Simulation summary

Task: estimate the r²SCAN+rVV10 result for the reaction Ni(CO)4 → Ni(CO)3* + CO (neutral ligand's displacement) on hydroxylated monoclinic HfO2(-111) surface with terminal and bridging OH densities of 2.3 and 2.3 nm⁻², respectively (1.31 nm² simulation cell).
Answer: d(Ni–O) at the TS (bond formed) 2.49 Å, TS bond length of the Ni–C bond that is cleaved 2.07 Å and lower bound on the imaginary mode frequency at the first-order saddle point 110 1/cm